Calculated properties

Within DFT (PBEsol), N substituting for O (site 1 of 5) in Ba2ScTaO6 (Pmm2) (1 in 24) is found to have a lattice constant a of 4.104 Å, a lattice constant b of 8.264 Å, a lattice constant c of 4.084 Å, a mean distance from the doped site to its 2 nearest neighbours of 1.973 Å and a change in volume per atom of 0.223 %.
I substituting for Te (site 4 of 5) in SnGe4Te5 (R3m) (20% I) was studied in rev-vdW-DF2, where its lattice constant a equals 4.164 Å, its lattice constant c equals 57.47 Å, its mean distance from the doped site to its 6 nearest neighbours equals 3.317 Å and its change in volume per atom equals 0.917 %.
P substituting for S (next to 1 Mo and 2 W) in WMo2ReS8 (Pmm2) (6.25% P) was studied in r2SCAN+D3(BJ), where its lattice constant a equals 3.197 Å, its lattice constant b equals 12.01 Å, its lattice constant c equals 5.497 Å, its mean distance from the doped site to its 3 nearest neighbours equals 2.427 Å and its change in volume per atom equals -1.489 %.
CSi$_{3}$ (Pm) was studied in DFT (PBEsol), where its lattice constant a equals 6.107 Å, its lattice constant b equals 3.321 Å and its lattice constant c equals 8.682 Å.
Sb substituting for Ge in GeSi3 (R-3m) (1 in 8) was studied in DFT (PBE), where its lattice constant a equals 3.932 Å, its lattice constant c equals 38.33 Å, its mean distance from the doped site to its 4 nearest neighbours equals 2.581 Å and its change in volume per atom equals 1.098 %.
Within r2SCAN meta-GGA, Zr3Ti2Si3 (P63/mcm) is found to have a lattice constant a of 7.795 Å and a lattice constant c of 5.325 Å.
Within DFT (PBEsol), Al2B3N5 (R3m) is found to have a lattice constant a of 2.783 Å and a lattice constant c of 34.30 Å.
SnSi$_{2}$O$_{6}$ (C222) was studied in DFT (PBEsol), where its lattice constant a equals 5.216 Å, its lattice constant b equals 9.551 Å, its lattice constant c equals 5.875 Å, its density equals 3.073 g/cm³, its mean distance to the nearest neighbour equals 1.654 Å and its mean distance from Sn to its 4 nearest neighbours equals 1.928 Å.